First-principles data

Cu (space group #225), Cl_Cu–P_Cu defect pair, 108-atom host supercell / r2SCAN (remark: the two sharing one site, which wasn't tried, may be lower) / Cl-P distance (in the most stable configuration found) 3.09 Å